Crystal & Symmetry & System & Method & Remark & Direction-averaged hole mass m$_h$ (harmonic mean) [m_e] \\
\hline
ZrTiO4 & P21 & +3% uniaxial strain along [010] & LDA & doubtful & 1.292 \\
ordered HfSn$_{0.5}$Ge$_{0.5}$O$_4$ & Cmmm & -1.5% biaxial strain in the (010) plane & r2SCAN & - & 1.728 \\
Al4TeSe2S & R3m & - & PBE+D3(BJ) & - & 0.311 \\
ScIn2GaO6 & R3 & - & PBE & - & 2.080 \\